Simulation summary

Bi in Si(001) at +2.5% strain under Br at Δμ = −0.45 eV was studied in DFT-r2SCAN, where its excess surface free energy per unit area equals 0.754 J m-2, its clearing potential Δμ$_{clear}$ equals -1.11 eV, its absolute chemical potential offset from the nearest phase boundary equals 0.63 eV and its energy of segregation equals -1.94 eV. SrLa2O4 (space group Fd-3m) was studied in DFT-r2SCAN, where its density equals 5.19 g/cm³ and its cohesive energy (E$_{coh}$) equals 6.41 eV/atom. half-Heusler YNiBi (space group F-43m) was studied in r²SCAN+rVV10, where its heat of formation equals -0.77 eV/atom. LaMgVO$_{5}$ (space group P2$_{1}$/c) was studied in DFT-r2SCAN, where its heat of formation equals -3.11 eV/atom.